Formula; Space group; System; Theory; Result
cubic aluminium arsenide; -; C(As), 1-in-16 replacement; GGA-PBE; "lattice parameter a 5.653 Å; mean distance between the dopant and its 4 nearest neighbours 2.010 Å; atomic volume change ΔΩ/Ω0 -4.151 %"
ordered ZnS0.5Te0.5; R3m, #160; -; GGA-PBEsol; "lattice parameter a 4.047 Å; lattice parameter c 19.86 Å; theoretical density 5.137 g/cm^3; nearest-neighbor distance averaged over all atoms 2.400 Å; closest atom–atom distance 2.309 Å"